Computed values

Ti substituting for Cu at the (211) twin boundary in θ-CuAl2, 2.71 solute atoms per nm²
functional: PBEsol + Landauer transport
remark: the same calculation in r2SCAN missed its lab check on pure metals' clean boundaries; may include another fault beside the boundary; a lower, rearranged form isn't counted; the solute changed the boundary's structure; may not be converged
Δγ_GB (specific resistance change from the clean GB): 0.244 fΩ m²
area-specific resistance: 1.11 fΩ m²
average reflection probability R: 52.3 %
areal Landauer conductance: 0.4708 ×10¹⁵ S/m²

S substituting for Ni at the Σ9 (221)[1-10] symmetric tilt grain boundary in CsCl-type NiAl, 1.35 solute atoms per nm²
functional: PBEsol + Landauer transport
remark: the same calculation in r2SCAN missed its lab check on pure metals' clean boundaries; a lower structure may exist; may not be converged
Δγ_GB (specific resistance change from the clean GB): 0.090 fΩ m²
area-specific resistance: 1.16 fΩ m²
average reflection probability R: 55.1 %
areal Landauer conductance: 0.4772 ×10¹⁵ S/m²

Ta at the Σ7 (321)[-111] symmetric tilt grain boundary in bcc Mo, substituting for Mo, 1.08 solute atoms per nm²
functional: PBEsol + Landauer transport
remark: the same calculation in r2SCAN missed its lab check on pure metals' clean boundaries; may not be converged
Δγ_GB (specific resistance change from the clean GB): 0.027 fΩ m²
area-specific resistance: 0.765 fΩ m²
average reflection probability R: 48.6 %
areal Landauer conductance: 0.6345 ×10¹⁵ S/m²

Cu at the Σ5 (210)[001] symmetric tilt grain boundary in fcc Al, interstitial, 1.12 solute atoms per nm²
functional: PBEsol + Landauer transport
remark: the same calculation in r2SCAN missed its lab check on pure metals' clean boundaries; may not be converged
Δγ_GB (specific resistance change from the clean GB): -0.002 fΩ m²
area-specific resistance: 0.384 fΩ m²
average reflection probability R: 36.4 %
areal Landauer conductance: 0.9494 ×10¹⁵ S/m²

interstitial N at the Σ5 (310)[001] symmetric tilt grain boundary in CsCl-type RuAl, 1.18 solute atoms per nm²
functional: LAK + Landauer transport
remark: the same calculation in r2SCAN missed its lab check on pure metals' clean boundaries
Δγ_GB (specific resistance change from the clean GB): 0.3 fΩ m²
area-specific resistance: 2.86 fΩ m²
average reflection probability R: 78.8 %
areal Landauer conductance: 0.2756 ×10¹⁵ S/m²

O-doped Σ9 (221)[1-10] symmetric tilt grain boundary in fcc Cu, interstitial, 2.61 solute atoms per nm²
functional: r²SCAN + Landauer transport
remark: this method missed its lab check on pure metals' clean boundaries
Δγ_GB (specific resistance change from the clean GB): 0.276 fΩ m²
area-specific resistance: 0.524 fΩ m²
average reflection probability R: 37.4 %
areal Landauer conductance: 0.7135 ×10¹⁵ S/m²

substitutional Si on Ti sites at the (113) twin boundary in C54 TiSi2, 2.79 solute atoms per nm², with a the shortest axis and c the longest
functional: PBEsol + Landauer transport
remark: the same calculation in r2SCAN missed its lab check on pure metals' clean boundaries; may not be converged
Δγ_GB (specific resistance change from the clean GB): 0.63 fΩ m²
area-specific resistance: 2.29 fΩ m²
average reflection probability R: 57.9 %
areal Landauer conductance: 0.2526 ×10¹⁵ S/m²

Σ75 52.2° asymmetric (3 -4 0)/(2 -11 10) GB in fcc Rh with segregated C, lowest arrangement found, 1.85 solute atoms per nm²
functional: LAK + Landauer transport
remark: the same calculation in r2SCAN missed its lab check on pure metals' clean boundaries
Δγ_GB (specific resistance change from the clean GB): 0.032 fΩ m²
area-specific resistance: 0.435 fΩ m²
mean electron reflectivity seen from the (3 -4 0) grain: 50.7 %
mean electron reflectivity seen from the (2 -11 10) grain: 50.2 %
areal Landauer conductance: 1.161 ×10¹⁵ S/m²

B at the (11-21)[1-100] symmetric tilt grain boundary in hcp Ru, interstitial, 4.77 solute atoms per nm²
functional: PBEsol + Landauer transport
remark: the same calculation in r2SCAN missed its lab check on pure metals' clean boundaries; may not be converged
Δγ_GB (specific resistance change from the clean GB): 0.249 fΩ m²
area-specific resistance: 0.647 fΩ m²
average reflection probability R: 50.3 %
areal Landauer conductance: 0.7775 ×10¹⁵ S/m²

Mo at the Σ5 (310)[001] symmetric tilt grain boundary in fcc Ir, substituting for Ir, 4.28 solute atoms per nm²
functional: PBEsol + Landauer transport
remark: the same calculation in r2SCAN missed its lab check on pure metals' clean boundaries; may not be converged
Δγ_GB (specific resistance change from the clean GB): 0.165 fΩ m²
area-specific resistance: 0.949 fΩ m²
average reflection probability R: 66.1 %
areal Landauer conductance: 0.6969 ×10¹⁵ S/m²

Al on the Si site at the (011) twin boundary in MnP-type NiSi, 1.51 solute atoms per nm²
functional: LAK + Landauer transport
remark: the same calculation in r2SCAN missed its lab check on pure metals' clean boundaries; the solute hardly binds there; the solute's site lies off the boundary plane; may not be converged
Δγ_GB (specific resistance change from the clean GB): 0.24 fΩ m²
area-specific resistance: 2.13 fΩ m²
average reflection probability R: 54.4 %
areal Landauer conductance: 0.2553 ×10¹⁵ S/m²

S substituting for Sc at the Σ11 (113)[1-10] symmetric tilt grain boundary in L12 Al3Sc, 0.9 solute atoms per nm²
functional: r²SCAN + Landauer transport
remark: this method missed its lab check on pure metals' clean boundaries; may not be converged
Δγ_GB (specific resistance change from the clean GB): 0.060 fΩ m²
area-specific resistance: 1.80 fΩ m²
average reflection probability R: 50.8 %
areal Landauer conductance: 0.2816 ×10¹⁵ S/m²